{"compound": "substitutional Cu on the Ru site at the Σ5(310)[001] symmetric tilt grain boundary of CsCl-type RuAl", "system": "solute coverage 3.55 atoms/nm²", "method": "r2SCAN", "remark": "the solute's site lies off the boundary plane", "d_min(Cu-Al) [Å]": 2.35, "d_min(Cu-Ru) [Å]": 2.54, "nearest-neighbor Cu-Cu distance (shortest) [Å]": 2.98, "Cu solute Bader net charge [e]": -0.37, "grain boundary expansion relative to the clean boundary, measured along the boundary normal [Å]": -0.06}